Calculated properties

Crystal	Space group	Case	Theory	Remark	ΔH_f [eV/atom]
Ta2MoS5Se	Cm	-	HSE06+D3(BJ)	-	-1.1
GaZnRhIr	F4̄3m	-	r2SCAN+SOC	-	-0.5
SnAg₂BeTe₂S₂	C2	-	DFT-r2SCAN	-	-0.4
HfZnN₂	I4̄2d	-	DFT-r2SCAN	-	-1.1
Sn₂Zr₂S₇Se	Pm	isolated sheet, 1 layer	r2SCAN+D3(BJ)	-	-1.1
OsK₂Cs₂O₄	C2/m	-	DFT-r2SCAN	-	-1.4
GaCu₈Ge₂	Immm	-	DFT-r2SCAN	-	0.0
Sn₃Ti₂S₆Se₄	C2/m	isolated sheet, 1 layer	HSE06+D3(BJ)	doubtful: it includes the strain energy of another functional's geometry	-0.7
Pd₂Pt₅Ni₃Ru₂	Imm2	-	PET-OMat-S (machine-learned potential)	-	0.0
Cu₅AgNi	R3m	-	MACE-MPA-0 (machine-learned potential)	-	0.1
Zr₄HfN₅	I4/mmm	-	PET-OMat-S (machine-learned potential)	-	-1.8
HfCoAl	P-62m	-	r2SCAN+rVV10	-	-0.5
GaZnBa	Pnma	-	r2SCAN+D4+SOC	doubtful: it includes the strain energy of another functional's geometry	-0.3
Nb₂SrBa₂O₈	R3̄m	-	SevenNet-l3i5+D3(BJ) (machine-learned potential)	-	-2.9
VSn2Se6	R-3	sheet, 1 layer	rVV10	not the ground state; doubtful	-0.3
Sb₆S₄Te₅	Cm	isolated sheet, 1 layer	PET-MAD-S 1.6+D3(BJ) (machine-learned potential)	-	-0.1